Relaxed structures from a DFT study of these cases:
- C on O's site with added H near the interface of amorphous SiO2 on amorphous InGaZnO4
- C on O's site near the interface of amorphous SiO2 on amorphous InGaZnO4

They can include metastable forms and reference structures, such as a clean host or a free molecule. Learned potentials proposed many of the starting structures, and made any amorphous part.

A periodic cell (CGa20HIn20O149Si35Zn20, charge +4, net moment 1 μB), relaxed in r2SCAN:
246
Lattice="11 0 0 0 11 0 0 0 26.3236" pbc="T T T"
Si 9.34 10.063 0.086
O 6.672 1.83 0.303
O 7.677 9.988 0.262
Zn 0.548 5.648 0.371
O 4.569 10.243 0.411
O 9.847 0.545 0.548
Zn 8.7 2.136 0.489
O 4.577 3.657 0.544
O 1.616 7.356 0.505
O 1.908 2.383 0.602
Ga 6.24 0.11 0.682
O 1.861 10.309 0.735
In 5.418 5.713 0.911
O 9.652 5.901 0.851
O 6.713 7.39 1.122
O 10.096 9.006 1.072
In 0.734 0.875 1.533
In 8.772 7.464 1.708
Ga 0.945 8.645 1.788
Zn 2.889 3.656 1.852
O 9.019 3.281 1.993
O 1.079 4.693 2.105
Zn 4.53 9.428 2.42
O 6.114 10.954 2.513
O 4.279 5.435 2.636
Ga 10.622 3.68 2.749
O 2.639 8.578 2.732
O 6.035 3.006 3.045
O 10.954 7.451 3.027
O 0.571 10.271 3.095
O 0.308 2.031 3.188
O 3.151 2.566 3.44
Zn 7.864 2.635 3.354
O 8.292 8.626 3.37
Zn 7.677 10.43 3.53
In 4.905 1.42 3.637
Zn 3.508 7.003 3.555
O 7.085 5.624 3.735
Ga 5.521 4.61 3.769
Zn 0.833 5.871 3.755
O 3.894 10.642 3.876
O 5.071 8.173 3.966
Ga 2.164 10.023 4.019
O 8.582 1.001 4.117
Zn 6.818 7.509 4.144
O 10.301 4.594 4.398
In 10.641 0.653 4.669
In 9.981 8.257 4.68
O 2.375 6.149 4.901
Ga 2.647 2.172 5.172
O 1.717 0.566 5.33
In 8.38 5.113 5.343
Zn 4.568 9.374 5.39
O 7.297 3.326 5.506
O 4.807 4.658 5.46
O 2.381 8.987 5.538
O 6.867 9.973 5.457
O 4.439 1.834 5.747
O 8.238 7.239 5.653
O 10.206 9.907 5.838
O 0.052 6.998 6.079
O 1.918 3.555 6.221
Zn 10.946 3.75 6.179
In 8.158 1.638 6.345
O 10.257 1.947 6.31
Ga 3.181 4.996 6.29
Ga 1.837 7.454 6.383
C 7.436 10.596 6.409
Ga 5.64 3.541 6.728
O 4.309 10.062 7.135
O 9.478 4.804 7.164
Ga 7.739 8.096 7.204
In 2.078 10.433 7.202
O 5.956 7.702 7.319
O 2.997 6.435 7.41
Ga 4.633 0.839 7.52
H 5.408 8.486 7.536
O 7.679 9.974 7.509
O 6.159 1.907 7.594
O 6.646 4.888 7.726
Ga 10.269 6.424 7.673
Zn 10.452 9.378 7.745
O 4.009 3.915 7.89
O 2.87 1.231 7.983
O 1.421 8.538 8.043
O 9.248 7.876 8.23
Zn 10.475 1.581 8.359
O 8.57 2.2 8.442
Ga 2.456 2.941 8.45
O 0.388 10.9 8.464
Ga 7.972 3.99 8.688
Zn 5.61 6.345 8.688
O 0.626 3.129 8.819
O 0.543 5.94 8.87
O 5.178 0.458 9.43
Ga 6.834 1.426 9.368
In 2.344 7.003 9.403
O 4.373 7.711 9.616
Ga 10.852 4.493 9.811
Zn 4.84 3.954 9.895
O 9.018 4.919 9.9
O 6.653 3.244 9.961
In 4.862 9.593 10.225
Zn 1.019 9.787 10.21
O 3.16 2.948 10.25
O 6.359 6.201 10.547
O 3.586 5.508 10.574
O 7.678 0.614 10.773
O 2.917 10.211 10.932
O 10.381 10.455 10.934
O 1.44 8.028 11.082
In 8.451 9.629 11.059
In 3.211 1.204 11.308
Ga 8.004 5.79 11.285
O 0.573 4.93 11.436
O 9.697 2.548 11.478
Ga 4.804 6.668 11.473
Zn 2.409 4.249 11.563
O 9.019 7.256 11.719
In 7.627 2.479 11.915
Ga 10.598 0.991 11.97
O 1.294 1.73 12.091
O 5.5 2.076 12.102
O 4.829 8.497 12.153
In 0.197 6.91 12.39
O 7.555 4.52 12.562
Zn 10.468 3.872 12.7
In 2.73 8.937 12.931
O 7.647 9.486 12.988
O 4.632 5.716 13.149
O 3.543 1.02 13.382
O 2.244 6.848 13.396
O 9.922 0.082 13.49
O 2.52 4.165 13.497
Si 5.109 1.458 13.576
Zn 8.572 7.859 13.636
O 10.156 5.552 13.671
O 10.456 8.407 13.703
Ga 5.819 9.171 13.7
O 5.949 0.083 13.821
O 1.37 10.199 13.804
Si 3.162 5.611 13.96
Zn 7.927 0.146 14.087
O 8.186 2.092 14.069
In 6.105 4.349 14.081
In 1.864 2.118 14.158
O 10.815 2.714 14.198
Si 10.841 9.904 14.199
O 6.687 7.675 14.444
O 4.106 9.139 14.623
O 5.298 2.606 14.661
Si 9.429 2.568 15.045
Si 9.78 5.479 15.255
O 3.489 5.655 15.528
O 8.718 6.702 15.544
O 9.056 4.063 15.565
O 6.44 5.339 15.755
Si 7.068 6.786 15.772
O 10.362 10.014 15.755
O 2.105 2.088 16.113
O 0.131 5.659 16.092
Si 4.038 9.659 16.194
O 9.704 1.546 16.257
O 5.393 10.515 16.378
O 2.747 10.55 16.525
O 7.895 10.76 16.454
Si 9.508 0.001 16.709
O 4.424 3.692 17.023
Si 3.648 5.092 17.057
O 6.647 7.548 17.115
Si 2.474 1.01 17.227
O 4.151 8.428 17.217
Si 6.524 0.143 17.322
O 6.317 1.743 17.43
Si 0.632 5.521 17.621
O 2.144 4.955 17.652
Si 4.98 2.517 17.969
O 4.543 6.057 18.006
Si 5.251 7.5 17.961
O 3.804 1.409 18.083
O 9.899 10.753 18.237
O 1.263 0.885 18.277
O 0.598 7.011 18.257
O 10.602 4.56 18.421
O 6.526 10.493 18.806
Si 10.896 0.725 19.089
O 10.048 2.091 19.24
O 5.373 3.158 19.405
O 5.724 8.044 19.416
O 2.614 8.06 19.649
Si 10.341 3.6 19.694
Si 1.131 7.407 19.719
Si 5.864 9.576 19.966
O 4.332 9.959 20.346
O 3.135 4.183 20.363
O 0.154 8.476 20.438
O 0.237 0.109 20.529
O 0.668 3.523 20.607
Si 4.697 3.923 20.638
O 9.096 4.153 20.605
O 1.221 6.067 20.616
O 5.346 5.391 20.917
Si 3.325 8.82 20.895
Si 1.748 4.612 21.044
Si 0.608 9.764 21.321
O 6.667 9.681 21.361
O 2.17 9.596 21.719
O 4.044 7.67 21.818
O 4.854 3.021 21.977
Si 5.011 6.412 22.121
Si 8.775 3.947 22.167
O 7.449 3.081 22.441
O 6.437 6.996 22.604
O 1.903 4.652 22.654
O 10.829 9.823 22.72
O 6.024 0.847 22.796
O 8.887 8.06 22.84
Si 6.713 10.392 22.825
Si 6.032 2.444 22.904
O 10.091 3.316 22.868
O 8.561 5.383 22.98
O 8.302 10.637 23.096
Si 7.901 6.856 23.215
O 4.357 5.513 23.342
Si 9.417 9.512 23.36
Si 2.911 4.959 23.85
O 6.055 9.551 24.049
O 5.7 2.865 24.447
Si 10.544 3.266 24.412
O 0.703 2.149 24.628
O 2.929 3.575 24.734
O 2.357 6.209 24.756
O 7.724 6.875 24.853
O 9.687 9.516 24.958
O 10.91 4.726 25.062
O 2.882 8.991 25.101
O 2.984 0.806 25.151
O 9.109 2.995 25.186
Si 2.181 2.251 25.309
In 8.723 5.1 25.535
In 6.277 8.285 25.58
Si 2.804 7.459 25.682
Si 3.062 10.378 25.94
Si 5.868 3.159 26.009
O 4.372 7.194 26.142
O 6.843 4.469 26.252

A periodic cell (CGa20HIn20O149Si35Zn20, charge +4, net moment 1 μB), relaxed in r2SCAN:
246
Lattice="11 0 0 0 11 0 0 0 26.3236" pbc="T T T"
Si 9.324 10.08 0.09
O 6.665 1.844 0.34
O 7.658 10.008 0.26
Zn 0.538 5.673 0.376
O 4.554 10.261 0.415
Zn 8.689 2.151 0.503
O 1.61 7.378 0.524
O 9.832 0.56 0.561
O 1.907 2.403 0.619
O 4.574 3.666 0.565
Ga 6.216 0.121 0.694
O 1.841 10.328 0.738
In 5.41 5.729 0.904
O 9.643 5.919 0.867
O 6.715 7.398 1.118
O 10.071 9.024 1.084
In 0.724 0.901 1.541
In 8.763 7.475 1.746
Ga 0.929 8.682 1.807
Zn 2.882 3.676 1.865
O 9.001 3.3 2.008
O 1.062 4.717 2.113
Zn 4.526 9.458 2.488
O 6.083 10.952 2.525
O 4.281 5.459 2.638
Ga 10.601 3.712 2.763
O 2.629 8.617 2.753
O 6.035 3.015 3.094
O 10.91 7.503 3.059
O 0.575 10.314 3.102
O 0.29 2.062 3.197
Zn 7.865 2.642 3.373
O 8.24 8.621 3.413
O 3.156 2.585 3.453
Zn 7.656 10.44 3.533
Zn 3.491 7.024 3.551
In 4.905 1.435 3.69
Zn 0.793 5.913 3.742
Ga 5.522 4.639 3.773
O 7.091 5.644 3.757
O 3.889 10.668 3.946
Ga 2.152 10.055 4.049
O 5.026 8.178 4.057
O 8.539 1.009 4.151
Zn 6.774 7.519 4.216
O 10.271 4.631 4.412
In 10.62 0.687 4.674
In 9.896 8.253 4.74
O 2.339 6.178 4.87
Ga 2.626 2.206 5.174
O 1.699 0.607 5.356
In 8.352 5.13 5.395
O 6.709 10.047 5.41
O 4.817 4.72 5.467
Zn 4.555 9.405 5.493
O 7.274 3.335 5.595
O 2.358 9.03 5.578
O 4.415 1.907 5.804
O 8.126 7.254 5.758
O 10.152 9.949 5.812
O 0.021 7.036 6.105
O 1.902 3.583 6.221
Zn 10.924 3.785 6.189
Ga 3.161 5.025 6.239
O 10.206 1.994 6.29
In 8.117 1.601 6.401
Ga 1.8 7.491 6.379
C 7.341 10.535 6.393
Ga 5.626 3.576 6.75
O 9.481 4.853 7.203
O 4.258 10.173 7.197
In 2.076 10.486 7.234
O 2.901 6.421 7.367
O 7.547 9.828 7.439
Ga 7.656 7.882 7.469
Ga 4.594 0.926 7.592
O 6.146 1.923 7.675
Ga 10.315 6.457 7.738
Zn 10.401 9.448 7.707
O 6.644 4.955 7.773
O 4.014 3.969 7.877
O 2.843 1.282 8.126
O 1.423 8.594 8.121
Zn 10.47 1.648 8.336
O 9.328 7.928 8.267
O 0.347 10.965 8.382
O 8.571 2.237 8.459
Ga 2.46 3.038 8.451
Ga 8.001 4.031 8.704
Zn 5.873 6.56 8.736
O 0.633 3.176 8.802
O 0.588 5.96 8.92
O 4.452 7.747 9.194
H 7.229 9.704 9.178
In 2.451 6.999 9.379
Ga 6.79 1.492 9.491
O 5.1 0.557 9.609
Zn 4.891 4.087 9.846
Ga 10.877 4.504 9.846
O 9.049 4.958 9.928
O 7.018 9.086 9.895
O 6.682 3.314 9.988
In 4.885 9.51 10.088
Zn 1.037 9.646 10.071
O 3.222 3.041 10.243
O 3.664 5.611 10.619
O 6.391 6.184 10.644
O 7.754 0.674 10.827
O 2.922 10.109 10.797
O 10.431 10.401 10.82
In 3.189 1.131 10.993
O 1.511 7.976 11.094
In 8.562 9.646 11.252
O 9.854 2.582 11.412
O 0.663 4.927 11.437
Ga 8.068 5.816 11.353
Zn 2.513 4.279 11.587
Ga 4.904 6.557 11.678
O 9.075 7.306 11.745
Ga 10.662 0.953 11.85
In 7.832 2.557 11.929
O 1.353 1.65 11.963
O 4.834 8.42 12.081
O 5.782 2.411 12.361
In 0.266 6.881 12.39
O 7.692 4.563 12.645
Zn 10.683 3.828 12.731
In 2.741 8.921 12.846
O 3.657 1.033 13.047
O 7.706 9.416 13.112
O 4.654 5.563 13.239
O 9.932 0.028 13.345
O 2.31 6.809 13.398
Si 5.16 1.443 13.539
O 2.493 4.112 13.515
O 5.972 0.037 13.651
O 10.274 5.515 13.668
Zn 8.648 7.797 13.706
O 10.553 8.401 13.687
Ga 5.83 9.11 13.654
O 1.419 10.26 13.757
In 1.964 1.934 14.033
Si 3.155 5.541 14.008
Zn 7.911 0.138 14.126
O 8.248 2.063 14.097
In 6.108 4.072 14.051
Si 10.884 9.923 14.133
O 10.896 2.592 14.164
O 6.601 7.549 14.371
O 4.116 9.139 14.554
O 5.157 2.405 14.811
Si 9.523 2.529 15.038
Si 9.826 5.453 15.226
O 8.691 6.639 15.43
O 9.165 4.021 15.552
O 3.436 5.627 15.579
O 6.468 5.172 15.668
Si 7.019 6.646 15.671
O 10.377 10.045 15.678
O 2.154 1.986 15.997
O 0.123 5.703 16.123
Si 4.077 9.623 16.139
O 9.765 1.54 16.279
O 5.433 10.495 16.297
O 7.921 10.775 16.411
O 2.772 10.476 16.501
Si 9.54 10.992 16.687
O 6.656 7.39 17.046
O 4.386 3.67 17.069
Si 3.607 5.063 17.101
Si 2.495 0.954 17.164
O 4.218 8.389 17.151
Si 6.533 0.133 17.279
O 6.321 1.727 17.427
O 2.106 4.932 17.704
Si 0.6 5.515 17.653
Si 5.283 7.441 17.921
O 3.81 1.348 18.042
Si 4.969 2.477 17.968
O 4.514 6.035 18.031
O 1.265 0.873 18.2
O 9.926 10.71 18.209
O 0.555 7 18.294
O 10.566 4.54 18.431
O 6.538 10.459 18.75
Si 10.925 0.696 19.054
O 10.069 2.054 19.232
O 5.349 3.087 19.425
O 5.774 8.016 19.359
O 2.597 8.054 19.63
Si 10.328 3.566 19.698
Si 1.12 7.393 19.742
Si 5.881 9.547 19.919
O 4.346 9.922 20.29
O 3.125 4.147 20.378
O 0.296 0.082 20.488
O 0.152 8.454 20.482
O 0.653 3.514 20.618
Si 4.687 3.881 20.647
O 9.074 4.096 20.609
O 1.234 6.054 20.634
O 5.345 5.349 20.912
Si 3.334 8.802 20.867
Si 1.742 4.593 21.058
O 6.673 9.678 21.321
Si 0.63 9.757 21.327
O 2.196 9.58 21.715
O 4.061 7.648 21.775
O 4.843 3.002 22.002
Si 5.022 6.391 22.101
Si 8.767 3.933 22.178
O 7.439 3.077 22.479
O 6.453 6.981 22.564
O 1.899 4.641 22.669
O 10.84 9.851 22.72
O 6.023 0.829 22.791
O 8.904 8.061 22.847
Si 6.718 10.375 22.793
Si 6.023 2.424 22.924
O 10.085 3.312 22.883
O 8.571 5.384 22.965
O 8.305 10.632 23.063
Si 7.908 6.856 23.201
O 4.355 5.522 23.34
Si 9.426 9.521 23.355
Si 2.91 4.973 23.858
O 6.069 9.515 24.009
Si 10.538 3.284 24.428
O 5.683 2.828 24.471
O 0.7 2.172 24.65
O 2.93 3.598 24.756
O 2.354 6.228 24.761
O 7.711 6.873 24.837
O 9.677 9.544 24.958
O 10.9 4.751 25.067
O 2.868 9.008 25.109
O 2.974 0.825 25.163
O 9.106 3.016 25.208
Si 2.18 2.273 25.326
In 8.714 5.12 25.548
In 6.281 8.296 25.577
Si 2.796 7.477 25.693
Si 5.859 3.162 26.025
Si 3.049 10.395 25.95
O 4.365 7.212 26.146
O 6.83 4.478 26.245

A periodic cell (CGa20HIn20O149Si35Zn20, charge +3), relaxed in r2SCAN:
246
Lattice="11 0 0 0 11 0 0 0 26.3236" pbc="T T T"
Si 9.404 10.065 0.124
O 4.717 10.197 0.16
O 6.741 1.805 0.314
O 7.742 10.001 0.292
Zn 8.773 2.113 0.519
O 4.621 3.61 0.531
Zn 0.524 5.628 0.483
O 1.601 7.356 0.536
O 9.951 0.537 0.572
O 1.976 2.4 0.624
Ga 6.261 0.098 0.684
O 2.03 10.333 0.772
In 5.396 5.686 0.877
O 9.613 5.928 0.862
O 10.11 9.003 1.144
O 6.635 7.414 1.158
In 0.859 0.849 1.562
In 8.711 7.488 1.695
Zn 2.932 3.604 1.944
Ga 0.989 8.597 1.897
O 9.044 3.208 2.05
O 1.063 4.652 2.176
O 6.087 10.768 2.489
O 4.247 5.296 2.592
Zn 4.712 9.261 2.697
Ga 10.632 3.603 2.829
O 2.74 8.512 2.777
O 6.029 2.802 3.004
O 10.971 7.427 3.095
O 0.735 10.222 3.105
O 0.41 1.982 3.233
Zn 7.9 2.55 3.425
O 8.208 8.53 3.437
Zn 7.77 10.377 3.388
O 3.235 2.429 3.496
Zn 3.505 6.859 3.568
Ga 5.499 4.424 3.693
In 5.014 1.259 3.849
O 7.068 5.416 3.757
Zn 0.748 5.806 3.871
O 8.721 0.845 4.028
O 5.055 7.925 4.138
Ga 2.293 9.931 4.097
O 4.038 10.496 4.124
Zn 6.803 7.288 4.203
O 10.255 4.485 4.466
In 10.716 0.548 4.653
In 9.878 8.111 4.754
O 2.376 6.047 4.912
Ga 2.635 2.13 5.204
O 6.664 0.04 5.426
O 1.77 0.486 5.386
O 7.317 2.972 5.37
O 4.796 4.491 5.39
In 8.203 4.902 5.517
O 2.553 8.912 5.638
O 8.182 7.065 5.691
Zn 4.654 9.177 5.724
O 10.284 9.81 5.786
O 4.389 1.811 5.913
O 0.079 6.885 6.042
C 6.544 9.927 6.06
Zn 10.906 3.627 6.193
O 10.225 1.789 6.322
O 1.907 3.496 6.289
Ga 3.24 4.939 6.295
In 8.145 1.365 6.398
Ga 1.849 7.381 6.377
Ga 5.627 3.331 6.661
O 7.44 9.724 6.961
O 9.539 4.704 7.206
In 2.047 10.384 7.274
O 6.845 4.612 7.351
O 3.002 6.371 7.407
Ga 7.572 7.696 7.364
O 6.205 1.653 7.646
O 4.191 10.06 7.595
Ga 4.505 0.886 7.698
Ga 10.297 6.36 7.66
Zn 10.424 9.295 7.675
O 4.06 3.853 7.861
O 1.366 8.455 8.004
O 2.726 1.246 8.112
O 9.283 7.832 8.144
Zn 10.465 1.526 8.393
O 8.566 2.106 8.445
Ga 2.392 3.013 8.419
O 0.319 10.813 8.457
Ga 8.019 3.941 8.601
Zn 5.893 7.08 8.796
O 0.56 3.091 8.855
O 0.55 5.856 8.868
H 7.074 9.651 8.9
In 2.296 6.978 9.379
Ga 6.713 1.528 9.497
O 4.277 7.765 9.589
O 4.941 0.766 9.733
Zn 4.814 4.184 9.787
O 6.837 9.292 9.768
O 6.623 3.37 9.881
Ga 10.784 4.453 9.852
O 8.96 4.96 9.862
In 4.656 9.707 9.973
O 3.113 3.105 10.212
Zn 0.896 9.784 10.18
O 6.264 6.223 10.544
O 3.515 5.607 10.596
O 7.632 0.793 10.892
O 2.759 10.245 10.863
O 10.284 10.573 10.874
O 1.355 8.06 11.037
In 3.099 1.259 11.079
In 8.397 9.784 11.148
Ga 7.959 5.894 11.225
O 9.764 2.702 11.426
O 0.538 5.014 11.432
Ga 4.729 6.767 11.471
Zn 2.383 4.329 11.561
O 8.942 7.395 11.663
Ga 10.564 1.089 11.935
In 7.726 2.693 11.909
O 1.259 1.788 12.037
O 4.75 8.605 12.082
O 5.673 2.554 12.341
In 0.137 6.99 12.359
O 7.601 4.7 12.583
Zn 10.549 3.965 12.751
In 2.679 9.023 12.847
O 7.596 9.558 13.02
O 3.574 1.178 13.124
O 4.554 5.792 13.139
O 9.865 0.164 13.434
O 2.184 6.947 13.391
O 2.441 4.252 13.497
Si 5.091 1.605 13.563
Zn 8.507 7.905 13.619
Ga 5.742 9.259 13.621
O 5.902 0.2 13.701
O 10.168 5.646 13.681
O 10.397 8.507 13.656
O 1.327 10.299 13.75
In 5.969 4.293 13.948
Si 3.092 5.7 13.953
Zn 7.856 0.264 14.066
In 1.898 2.146 14.08
O 8.184 2.196 14.075
Si 10.798 9.997 14.149
O 10.82 2.748 14.193
O 6.571 7.731 14.374
O 4.048 9.255 14.566
O 5.102 2.613 14.796
Si 9.435 2.649 15.048
Si 9.736 5.576 15.245
O 3.404 5.728 15.529
O 8.621 6.767 15.457
O 9.08 4.14 15.578
O 6.378 5.329 15.601
Si 6.955 6.791 15.657
O 10.347 10.113 15.713
O 2.081 2.129 16.046
O 0.045 5.806 16.134
Si 4.012 9.738 16.143
O 9.69 1.633 16.269
O 5.378 10.586 16.313
O 7.878 10.842 16.411
O 2.717 10.613 16.502
Si 9.491 0.081 16.683
O 6.573 7.514 17.037
O 4.378 3.778 17.061
Si 3.572 5.154 17.051
Si 2.446 1.079 17.187
O 4.128 8.508 17.165
Si 6.499 0.212 17.272
O 6.292 1.808 17.396
O 2.068 4.979 17.641
Si 0.572 5.587 17.642
Si 4.955 2.575 17.947
Si 5.202 7.552 17.911
O 3.776 1.467 18.046
O 4.437 6.142 18.003
O 1.231 0.977 18.242
O 9.881 10.814 18.21
O 0.593 7.064 18.301
O 10.547 4.622 18.447
O 6.509 10.548 18.749
Si 10.881 0.775 19.076
O 10.025 2.135 19.273
O 5.381 3.164 19.4
O 5.718 8.101 19.351
Si 10.316 3.65 19.718
Si 1.171 7.441 19.747
O 2.635 8.132 19.652
Si 5.888 9.621 19.924
O 3.133 4.111 20.369
O 4.372 10.011 20.364
O 0.246 0.118 20.495
O 0.183 8.481 20.491
O 0.654 3.568 20.609
Si 4.704 3.916 20.64
O 1.315 6.092 20.619
O 9.099 4.21 20.663
O 5.295 5.411 20.892
Si 3.355 8.878 20.903
Si 1.771 4.615 21.049
O 6.745 9.717 21.289
Si 0.627 9.8 21.33
O 2.197 9.66 21.72
O 4.073 7.716 21.811
O 4.912 3.034 21.985
Si 5.018 6.436 22.106
Si 8.804 3.975 22.228
O 7.498 3.074 22.474
O 6.478 6.976 22.532
O 1.924 4.654 22.656
O 10.848 9.857 22.727
O 6.066 0.833 22.774
Si 6.76 10.376 22.783
Si 6.076 2.429 22.914
O 10.135 3.362 22.911
O 8.922 8.052 22.905
O 8.562 5.392 23.081
O 8.337 10.63 23.11
O 4.363 5.555 23.341
Si 7.885 6.883 23.268
Si 9.455 9.514 23.399
Si 2.92 4.99 23.858
O 6.106 9.46 23.942
O 5.748 2.827 24.458
Si 10.58 3.289 24.462
O 0.747 2.181 24.661
O 2.964 3.61 24.742
O 2.333 6.239 24.737
O 7.639 6.908 24.891
O 9.758 9.526 24.991
O 3.018 0.829 25.128
O 10.931 4.745 25.124
O 2.858 8.989 25.084
O 9.143 2.996 25.217
Si 2.234 2.277 25.329
In 8.726 5.119 25.529
In 6.168 8.351 25.613
Si 2.768 7.469 25.692
Si 3.142 10.385 25.897
Si 5.924 3.126 26.023
O 4.334 7.176 26.142
O 6.872 4.459 26.258

A periodic cell (CGa20HIn20O149Si35Zn20, charge +3), relaxed in r2SCAN:
246
Lattice="11 0 0 0 11 0 0 0 26.3236" pbc="T T T"
Si 9.289 10.084 0.061
O 7.626 10.025 0.182
O 4.516 10.277 0.202
O 6.608 1.844 0.3
Zn 0.527 5.726 0.327
O 9.814 0.579 0.452
Zn 8.629 2.124 0.461
O 4.49 3.704 0.525
O 1.594 7.426 0.548
Ga 6.138 0.115 0.622
O 1.888 2.371 0.56
O 1.82 10.325 0.7
In 5.347 5.757 0.902
O 9.647 6.002 0.921
O 6.689 7.402 1.098
O 10.029 9.074 1.106
In 0.674 0.908 1.476
In 8.71 7.551 1.772
Ga 0.932 8.745 1.829
O 8.963 3.363 1.887
Zn 2.856 3.583 1.851
O 1.073 4.732 2.005
O 5.964 10.838 2.402
O 4.279 5.536 2.646
Zn 4.476 9.539 2.576
Ga 10.543 3.797 2.667
O 2.637 8.671 2.808
O 5.963 2.987 2.929
O 0.339 2.182 3.072
O 10.955 7.572 3.087
O 0.547 10.393 3.077
Zn 7.816 2.671 3.268
O 3.282 2.671 3.503
O 8.18 8.6 3.489
Zn 0.843 5.918 3.59
Zn 3.593 7.105 3.573
Zn 7.49 10.437 3.614
Ga 5.441 4.552 3.735
O 8.614 0.989 3.812
O 7.011 5.57 3.826
In 5.063 1.399 3.898
O 3.78 10.759 3.991
Ga 2.09 10.138 4.097
O 5.064 8.284 4.197
O 10.243 4.754 4.285
Zn 6.737 7.427 4.259
In 10.569 0.856 4.534
O 2.363 6.179 4.794
In 9.842 8.058 4.78
O 6.335 0.113 5.104
Ga 2.575 2.29 5.136
O 1.585 0.732 5.332
O 7.13 3.13 5.334
O 4.761 4.682 5.447
Zn 4.915 9.788 5.47
In 8.12 4.987 5.569
O 1.746 9.139 5.603
O 9.547 9.976 5.663
O 8.174 7.13 5.773
O 4.263 1.986 5.963
Zn 10.901 3.892 5.969
O 10.026 2.179 6.057
Ga 1.827 7.43 6.11
In 7.889 1.434 6.212
O 1.856 3.662 6.238
O 0.038 7.03 6.178
Ga 3.185 5.049 6.326
C 8.637 10.425 6.471
Ga 5.54 3.437 6.677
O 4.078 10.153 7.145
O 9.538 4.806 7.194
O 7.956 9.679 7.232
In 1.916 10.509 7.25
O 2.904 6.591 7.31
O 6.785 4.689 7.437
Ga 7.736 7.736 7.499
Ga 4.491 0.861 7.636
O 6.117 1.75 7.628
Ga 10.375 6.371 7.776
O 10.977 10.989 7.797
O 3.958 4.011 7.896
Zn 10.368 1.747 8.018
O 2.758 1.226 8.294
O 8.494 2.187 8.389
O 9.405 7.786 8.418
Ga 2.409 3.026 8.474
Zn 10.449 9.361 8.527
Ga 8.007 3.985 8.62
O 1.447 8.835 8.592
O 0.586 3.069 8.861
O 0.669 5.858 8.942
Zn 6.016 7.099 8.859
H 7.234 9.641 9.168
Ga 6.83 1.501 9.411
In 2.425 7.043 9.373
O 4.395 7.821 9.561
O 5.083 0.594 9.676
Zn 4.883 4.191 9.784
O 6.65 3.327 9.924
Ga 10.846 4.423 9.871
O 9.023 4.944 9.886
O 7.022 9.165 9.986
O 3.221 3.098 10.248
In 4.907 9.621 10.321
Zn 1.258 9.629 10.414
O 10.461 10.402 10.519
O 3.586 5.621 10.613
O 6.344 6.167 10.606
O 7.773 0.719 10.826
In 3.243 1.218 11.017
O 2.999 10.178 11.114
Ga 8.044 5.836 11.283
O 1.596 7.931 11.287
In 8.591 9.745 11.333
O 9.838 2.646 11.354
O 0.623 4.912 11.464
Ga 10.656 1.001 11.611
Zn 2.494 4.304 11.6
Ga 4.827 6.629 11.581
O 9.039 7.318 11.766
O 1.334 1.636 11.916
In 7.798 2.604 11.872
O 4.87 8.434 12.211
O 5.771 2.439 12.367
In 0.26 6.845 12.438
O 7.683 4.593 12.61
Zn 10.659 3.815 12.748
In 2.745 8.884 13.012
O 9.934 10.958 13.03
O 3.64 1.167 13.102
O 4.614 5.621 13.203
O 7.693 9.454 13.177
O 2.483 4.113 13.535
Si 5.157 1.507 13.579
O 2.251 6.81 13.555
O 5.903 0.056 13.669
O 10.23 5.506 13.68
Zn 8.621 7.79 13.711
O 10.537 8.415 13.672
Ga 5.82 9.12 13.74
O 1.396 10.308 13.8
In 1.899 1.897 14.027
In 6.079 4.166 13.998
Si 3.15 5.536 14.035
Si 10.836 9.965 14.017
Zn 7.831 0.166 14.142
O 8.279 2.022 14.059
O 10.874 2.58 14.185
O 6.63 7.601 14.474
O 4.106 9.131 14.661
O 5.27 2.463 14.847
Si 9.491 2.539 15.041
Si 9.81 5.448 15.241
O 9.112 4.028 15.535
O 8.712 6.653 15.486
O 10.222 10.18 15.509
O 3.493 5.601 15.598
O 6.476 5.19 15.666
Si 7.043 6.654 15.736
O 2.184 1.948 15.989
O 0.134 5.646 16.108
Si 4.064 9.626 16.235
O 9.708 1.604 16.326
O 5.387 10.551 16.343
O 7.869 10.808 16.439
O 2.737 10.44 16.607
Si 9.486 0.042 16.656
O 4.383 3.661 17.106
Si 3.62 5.059 17.124
O 6.691 7.354 17.137
Si 2.488 0.957 17.194
O 4.266 8.402 17.242
Si 6.502 0.154 17.328
O 6.319 1.743 17.508
Si 0.596 5.492 17.646
O 2.111 4.939 17.712
Si 4.954 2.482 18.022
Si 5.31 7.42 17.995
O 3.801 1.347 18.078
O 4.517 6.025 18.072
O 9.959 10.687 18.137
O 1.253 0.936 18.224
O 0.521 6.989 18.26
O 10.563 4.51 18.411
O 6.513 10.435 18.773
Si 10.899 0.694 19.031
O 10.015 2.032 19.215
O 5.788 7.991 19.437
O 5.313 3.098 19.477
O 2.55 8.044 19.618
Si 10.287 3.545 19.682
Si 1.071 7.385 19.716
Si 5.86 9.539 19.957
O 4.313 9.9 20.29
O 3.071 4.154 20.4
O 0.1 8.445 20.45
O 0.238 0.067 20.463
O 0.604 3.495 20.615
O 9.018 4.078 20.555
O 1.162 6.039 20.594
Si 4.63 3.889 20.689
O 5.294 5.353 20.949
Si 3.281 8.794 20.859
Si 1.677 4.593 21.061
Si 0.571 9.744 21.306
O 6.655 9.725 21.341
O 2.139 9.583 21.687
O 3.986 7.643 21.778
O 4.765 2.998 22.033
Si 8.694 3.96 22.131
Si 4.957 6.402 22.131
O 7.368 3.097 22.427
O 6.369 7.01 22.606
O 1.813 4.692 22.668
O 10.781 9.837 22.693
O 5.99 0.851 22.834
O 8.499 5.425 22.839
O 8.822 8.078 22.833
Si 6.69 10.4 22.825
Si 5.975 2.45 22.941
O 10.01 3.35 22.852
O 8.276 10.653 23.112
Si 7.847 6.856 23.199
O 4.272 5.537 23.354
Si 9.381 9.512 23.363
Si 2.833 4.975 23.866
O 6.028 9.502 23.989
Si 10.435 3.333 24.405
O 5.652 2.895 24.47
O 0.596 2.221 24.626
O 2.867 3.569 24.696
O 2.279 6.197 24.817
O 7.679 6.845 24.835
O 2.833 0.798 25.038
O 2.771 8.988 25.035
O 9.677 9.486 24.954
O 10.795 4.796 25.056
O 9.004 3.058 25.174
Si 2.095 2.258 25.264
In 6.244 8.315 25.58
In 8.66 5.136 25.681
Si 2.749 7.492 25.69
Si 2.989 10.389 25.857
Si 5.802 3.181 26.041
O 4.326 7.233 26.11
O 6.769 4.492 26.294
